Calculated properties

According to r²SCAN, B on Al's site next to B on Al's site in wurtzite AlN in P63mc (charge +1, C1 symmetry, atom: the defect's B with the shorter distance to its nearest N, with 3 N as neighbours) has a single-atom (Einstein) wavenumber (stiffest axis, with all other atoms held) of 822 cm-1, a single-atom (Einstein) wavenumber (middle axis, with all other atoms held) of 816 cm-1 and a single-atom (Einstein) wavenumber (softest axis, with all other atoms held) of 660 cm-1.
According to PBEsol at r2SCAN's lattice, As on Si's site next to F on C's site in 4H-SiC in P63mc (4H polytype, charge 0, C1 symmetry, atom: the defect's F, with 2 Si as neighbours) has a single-atom (Einstein) wavenumber (stiffest axis, with all other atoms held) of 625 cm-1.
At the r²SCAN level, a Mg(Zn)-Al(Zn) pair in wurtzite ZnO in P63mc (charge +1, Cs symmetry, atom: the defect's Al, with 4 O as neighbours) shows a single-atom (Einstein) wavenumber (stiffest axis, with all other atoms held) of 507 cm-1, a single-atom (Einstein) wavenumber (middle axis, with all other atoms held) of 505 cm-1 and a single-atom (Einstein) wavenumber (softest axis, with all other atoms held) of 491 cm-1.